Computed values

A lanthanum substitutional on silicon in zinc blende SiC (charge state -1, free-carrier scattering neglected, defect concentration 1 × 10²⁰ cm⁻³) was studied in HSE06 (partly with r2SCAN force constants) + T-matrix and Boltzmann transport (remark: the same calculation in r2SCAN missed its lab check on dopants that give free carriers; the defect's scattering is probably a little low; may not be converged in the phonon mesh; from a small supercell, whose images affect the defect strongly), where its κph at T = 200 K equals 204 W/(m·K), its κph at T = 400 K equals 147 W/(m·K) and its κph at T = 600 K equals 113 W/(m·K).